DFT results

[r2SCAN+rVV10] bare cubic TaN(100), distorted, inhibitor layer of 3-hexyne (bound by hexyne → C6H9* + ½ H2), 1.54 nm² of surface per supercell (remark: this method missed its lab check on layers' densities and losses; its electronic state is in doubt): saturation coverage (until sites run out or further molecules gain over 1.5 eV less than the first) = 3.2 molecules per nm²